Computed values

[Ga(OH)4]⁻(aq), singlet, tetrahedral structure by B3LYP-D4/C-PCM with no outer waters -> bond length from Ga to hydroxide 1.868 Å
aqueous [Ga(OH)(H2O)5]²⁺, octahedral, singlet by B3LYP-D4/C-PCM with no outer waters -> bond length from Ga to hydroxide 1.846 Å, shortest bond length from Ga to water 2.036 Å, longest bond length from Ga to water 2.051 Å